P diffusion along the coincidence interface between Rh (111) and the N-terminated (0001) face of WC-type TaN, surface cell ratio 16:13, misorientation 13.9°, ε1 = 1.5% and ε2 = 1.5% in TaN / r²SCAN (remark: this method missed its lab check; an idealized interface) / energy of the substitutional P above the most stable state of P there: 0.00 eV / energy of the pair of substitutional P and a vacancy on Rh sites above the most stable state of P there: 0.03 eV